crystal & case & functional & remark & result \\
\hline
OH on Br/Mo(110) at an Br precoverage of 5.3 atoms/nm² & 1.12 nm² cell & optB88-vdW//rev-vdW-DF2 & the same calculation in rev-vdW-DF2 missed its lab check on clean surfaces & formation energy (against H2O(g) and H2(g)) -1.10 eV; change in adsorption energy from the clean surface (positive if weaker) 0.36 eV \\
WCl$_{5}$ on Si-terminated tetragonal WSi$_{2}$(112) with 14.5 preadsorbed Si atoms/nm² & 1.24 nm² cell & optB88-vdW//rev-vdW-DF2 & the same calculation in rev-vdW-DF2 missed its lab check on clean surfaces; the search may have missed a lower arrangement of the layer & adsorption energy (negative if bound) -2.93 eV; change in adsorption energy from the clean surface (positive if weaker) -0.04 eV \\
the gas-phase reaction NH3 + Si(O)(OSiH3)2 → Si(OH)(NH2)(OSiH3)2 & second reactant: a molecular model of a silanone, which is an Si=O; surface modeled: silica & ωB97M-V//ωB97X-D3(BJ) & not checked against measurements & reaction enthalpy at 298 K -256.4 kJ/mol; Gibbs energy of reaction at 100 °C and 1 bar -204.0 kJ/mol; Gibbs energy of reaction at 200 °C and 1 bar -190.3 kJ/mol; Gibbs energy of reaction at 300 °C and 1 bar -177.0 kJ/mol; Gibbs energy of reaction at 400 °C and 1 bar -164.0 kJ/mol \\
gaseous P(tBu)Cl2 & name: (tert-butyl)dichlorophosphine & ωB97M-V//ωB97X-D3(BJ) & - & vertical ionization energy 9.25 eV \\